CrB-type niobium monoboride, Se_B defect, substituted fraction x = 1/14; PET-MAD-S 1.6 (machine-learned potential); substitution energy E_sub: 3.03 eV
trigonal TiVS4 (space group #164), Al_V defect, -2.4% biaxial strain in the (0001) plane, 1/4 doping; DFT-LDA (remark: doubtful: it includes the strain energy of another functional's geometry); substitution energy E_sub: 1.14 eV
Sn2Ge5Si (space group I-4), Al substituting for Si, 1 in 4; DFT (PBEsol) (remark: doubtful); substitution energy E_sub: 0.17 eV
alpha-SnO (space group P4/nmm), Cu substituting for Sn, under -0.75% of biaxial strain in the (001) plane, 1 in 16; MACE-MPA-0 (machine-learned potential) (remark: doubtful: it includes the strain energy of another functional's geometry); substitution energy E_sub: 1.51 eV
GaB2AsSb2 (space group P3m1), Zn substituting for B (next to 3 As and 1 Sb), 1 in 8; DFT (PBE); substitution energy E_sub: -1.95 eV
Pt2S2SeTe (space group Pm), Sb substituting for Te, 1 in 8; SevenNet-l3i5 (machine-learned potential) (remark: doubtful: it includes the strain energy of another functional's geometry); substitution energy E_sub: -0.15 eV
trigonal ordered In0.25Ga0.75Se (space group #156), Pb_In defect, substituted fraction x = 1/4; MACE-MPA-0+D3(BJ) (machine-learned potential); substitution energy E_sub: 0.92 eV
trigonal TaN (tantalum mononitride) (space group #164), O_N defect, -1.5% biaxial strain in the (0001) plane, 1/18 doping; SevenNet-l3i5 (machine-learned potential); substitution energy E_sub: -0.74 eV
rhombohedral InGaS3 (space group #155), Sn_In defect, substituted fraction x = 1/6; PET-OMat-S (machine-learned potential); substitution energy E_sub: 0.56 eV
rhombohedral Bi2FeAlO6 (space group #146), Si_Al defect, substituted fraction x = 1/4; DFT (PBEsol); substitution energy E_sub: 0.59 eV
Sn3S2Se4 (space group P3m1), Cl substituting for Se (site 4 of 4), 1 in 16; PET-OMAD-S+D3(BJ) (machine-learned potential); substitution energy E_sub: -1.03 eV
trigonal Ge2Si (space group #156), Ga_Si defect (site 1 of 2), biaxially strained by +4.5% in the (0001) plane ({111} in cubic notation), substituted fraction 1/8; SevenNet-l3i5 (machine-learned potential); substitution energy E_sub: -0.06 eV
rhombohedral CaZnC2O6 (space group #148), Al_C defect, substituted fraction x = 1/8; MACE-MPA-0 (machine-learned potential); substitution energy E_sub: -0.76 eV
orthorhombic ordered Ge0.25Si0.75 (space group #26), Ga_Ge defect, substituted fraction x = 1/8; PET-OMat-S (machine-learned potential); substitution energy E_sub: 0.32 eV
tetragonal ordered HgS0.8Te0.2 (space group #119), P_Te defect, substituted fraction x = 1/5; SevenNet-l3i5 (machine-learned potential); substitution energy E_sub: 0.48 eV
HfZrS4 (space group C2/m), Nb substituting for Hf, 1 in 6; PBE+D3(BJ); substitution energy E_sub: 2.22 eV